First-principles data

1. polar orthorhombic HfO2 (space group Pca21), scandium atom occupying a hafnium lattice site complexed with a titanium atom occupying a hafnium lattice site, charge 0, spin 1/2, about C1 symmetry, nucleus: Hf with 7 O at 2.02 to 2.30 Å, 2.3 Å from the atom with the most spin: HSE06 (remark: hardly checked against measurements for such a metal; a lower, rearranged state exists; the electron may be partly the host's own; the isotropic part lacks core polarization) Hf-177 isotropic HFCC -13.3 MHz, ¹⁷⁷Hf dipolar HFC A_dip (A∥ = A_iso + 2A_dip) -0.55 MHz